Formula	System	Theory	Remark	Reduction in lattice thermal conductivity at 300 K [%]	Defect contribution to the thermal resistivity at 300 K [m K/kW]
4H-SiC	Sc_C, 4H, Sc displaced from the h C lattice site like an interstitial adjacent to a vacancy, +3 charge state, 2 unpaired electrons, no free-carrier scattering, defect density 1×10²⁰ /cm³, directional average	HSE06 (partly with r²SCAN force constants) + T-matrix and Boltzmann transport	the same calculation in r2SCAN missed its lab check on dopants that give free carriers; the defect's scattering is probably a little low; leaves out scattering by the defect's spin or reorientation; from a small supercell, whose images affect the defect strongly	69	4.6
Ge	Cr_Ge, neutral defect with 2 unpaired electrons, concentration 1 × 10²⁰ cm⁻³	r²SCAN + T-matrix and Boltzmann transport	this method missed its lab check; leaves out scattering by the defect's spin or reorientation	37	9.7